{"formula": "RP Ca2ZrO4", "case": "Pbca (No. 61), (001) film strained biaxially by -2%", "xc": "DFT-PBEsol", "remark": "not checked against measurements", "strain energy relative to the stress-free cell [meV per formula unit]": 63.3, "mean in-plane stress (positive if tensile) [GPa]": -4.4}
{"formula": "gas-phase abstraction WH2Cp2 + H → WHCp2 + H2", "xc": "ωB97M-V//ωB97X-D3(BJ)", "Eckart tunneling factor at the highest transition state (100 °C)": 1, "Eckart tunneling factor at the highest transition state (200 °C)": 1, "Eckart tunneling factor at the highest transition state (300 °C)": 1, "Eckart tunneling factor at the highest transition state (400 °C)": 1}
{"formula": "F⁻ formation from gaseous C2F5I by electron-induced ion-pair dissociation, leaving CF3CFI⁺", "case": "parent molecule: pentafluoroiodoethane", "xc": "ωB97M-V//ωB97X-D3(BJ)", "remark": "not checked against measurements", "thermochemical threshold energy at 0 K [eV]": 10.13}
{"formula": "O vacancy near the interface of SiO2 on the (0001) and (000-1) faces of 4H-SiC", "case": "2.5 Å into amorphous SiO2 from interface 2 (C face, (000-1), of 4H-SiC), site bonded to 2 Si", "xc": "DFT-HSE06", "remark": "one site in one model; this method missed its lab check", "transition level above valence band of 4H-SiC (+2/0) [eV]": 0.43, "transition level below conduction band of 4H-SiC (+2/0) [eV]": 2.70, "transition level above valence band of amorphous SiO2 (+2/0) [eV]": 2.69, "transition level below conduction band of amorphous SiO2 (+2/0) [eV]": 4.78}
{"formula": "reactant complex of the gas-phase abstraction Ir(MeCp)(chd) + NH2 → Ir(cyclo[CH2CHCHCHCHCH])(MeCp) + NH3", "case": "doublet; chd: 1,3-cyclohexadiene", "xc": "ωB97X-D3(BJ)", "entropy at 298 K and 1 bar relative to the separated reactants [J/(mol K)]": -140.8, "Ir-N distance (additional bond between the two reactants) [Å]": 1.94, "Ir-N Mayer bond order (additional bond between the two reactants)": 1.01, "total Hirshfeld charge on the first reactant's atoms [e]": 0.12, "net spin population on the first reactant's atoms": 0.70}
{"formula": "gas-phase reaction Cu(mmp)2 → Cu(mmp) + mmp", "case": "mmp: 1-methoxy-2-methyl-2-propoxo", "xc": "r²SCAN-D4//PBE0-D3(BJ)", "remark": "not checked against measurements", "bond dissociation enthalpy at 298 K [kJ/mol]": 340.9}
{"formula": "titanium solute at the Σ9 (221)[1-10] coincidence-site-lattice symmetric tilt boundary in bcc molybdenum", "case": "solute swapped for a Mo atom 3.2 Å from the plane of the boundary, one per 0.89 nm² of boundary area", "xc": "DFT-r2SCAN", "remark": "this method missed its lab check", "segregation energy from a substitutional site in bulk Mo (negative if bound) [eV]": 0.08}
{"formula": "In-Ga-Zn oxide (amorphous, 4:1:1 metal atomic ratio)", "case": "O atom (bonded to 3 In and 1 Zn at 1.86 to 2.36 Å), defect-free, melt-quenched sample 2", "xc": "r²SCAN with semicore states", "remark": "such values missed their lab check; a learned potential made the glass", "quadrupole coupling C_Q of ¹⁷O [MHz]": 1.40}
{"formula": "α-AlF3(01-12) at its fivefold site", "case": "ligand transfer F* + TiCl4 → Cl* + TiFCl3, which hands Cl to a top Al atom (originally bonded to 5 F), 1.92 nm² cell", "xc": "r²SCAN+rVV10", "remark": "the ligand ends on another atom", "Cl-Al distance in the product between the atoms that were meant to bond [Å]": 3.98}
{"formula": "step with initial state cyclo[C(CH(CH2)2)CCHC(CH3)(O)CCH]* and final state cyclo[C(CH(CH)(CH2))CCHC(CH3)(O)CCH]* + H* on Ru (10-15)", "xc": "r²SCAN+rVV10//rev-vdW-DF2", "remark": "the same calculation in rev-vdW-DF2 missed its lab check", "activation barrier from the adsorbed reactant [eV]": 0.50}
{"formula": "freestanding (100)-oriented antipolar Pbca Hf0.5Zr0.5O2 thin film with a thickness of 6 cation layers", "case": "indexed on a 10.0 × 5.2 × 5.1 Å cell, Hf and Zr in alternate planes, in-plane lattice relaxed, with areas as cut, bare", "xc": "r²SCAN+rVV10", "remark": "not checked against measurements; the k-mesh can miss a band edge", "ionisation energy (mean of both faces) [eV]": 7.46, "electron affinity (mean of both faces) [eV]": 3.34, "calculated band gap (counting any surface states) [eV]": 4.11}
{"formula": "clean GaAs(110)", "case": "reaction Mg (adatom) + Ga (top layer) → Mg (top layer) + Ga (adatom) (an adatom's exchange into the top layer), 1.35 nm² cell", "xc": "r²SCAN+rVV10", "zero-point correction to the activation barrier [eV]": -0.02, "zero-point correction to the reaction energy [eV]": -0.01}
{"formula": "the reaction MoO(OH)Cl2* → MoO2Cl2* + H* on Si-terminated tetragonal MoSi2(112)", "xc": "RPBE//rev-vdW-DF2", "remark": "this method puts whole depositions too far uphill", "reaction energy (each species adsorbed separately) [eV]": -0.31}
{"formula": "vapor-phase conversion of NbI5 and CH3 into NbI4 and CH3I by an abstraction mechanism", "xc": "r²SCAN-D4//ωB97X-D3(BJ)", "remark": "the same calculation in ωB97M-V missed its lab check on transition metals' reaction enthalpies", "reaction enthalpy at 298 K [kJ/mol]": -83.0}
{"formula": "amorphous oxide of In and Ga in the atomic ratio 1:1", "case": "In atom (neighbours O at 2.10, 2.12, 2.23, 2.23, 2.24, 2.40 and 2.60 Å; nearest metal Ga at 3.00 Å; 4.77 Å from the defect) at an O vacancy (charge +1; the missing O was bonded to 3 In and 1 Ga; nearest metals Ga at 2.1 Å, In at 2.1 Å, In at 2.3 Å, In at 2.5 Å and Ga at 3.3 Å)", "xc": "LAK on r²SCAN geometries", "remark": "a learned potential made the glass; this form is never the stable one in HSE06", "net s spin on the atom (in its PAW sphere) [electrons]": 0.004, "net p spin on the atom (in its PAW sphere) [electrons]": 0.002, "net d spin on the atom (in its PAW sphere) [electrons]": 0.000}
{"formula": "4H-SiC", "sg": "P63mc", "case": "Ti on Si's site next to a vacancy of C, 4H polytype, charge +1, spin 1/2, on the hexagonal site of C and the quasi-cubic site of Si, about Cs symmetry", "xc": "DD-PBE0 on HSE06 geometries", "net spin on all the C atoms [electrons]": 0.19, "net spin on all the Si atoms [electrons]": 0.39, "net spin on all the Ti atoms [electrons]": 0.42}